{"compound": "CaP2", "space_group": "#11", "method": "HSE", "remark": "doubtful: it relaxed to a cell whose proportions differ from the given one's by over 8%; without LO-TO splitting", "highest zone-center phonon frequency [cm-1]": 467}
{"compound": "B2 NiMn", "space_group": "#221", "system": "under uniaxial strain of +1.5% in the [111] direction", "method": "HISS", "lowest optical phonon at the zone centre (negative if imaginary) [cm⁻¹]": 244.8}
{"compound": "TiAgAl3", "space_group": "#156", "method": "optB86b-vdW", "volume [Å³/atom]": 18}
{"compound": "HfNi2Cu", "space_group": "#119", "method": "SevenNet-l3i5 (machine-learned potential)", "formation energy [eV/atom]": -0.4}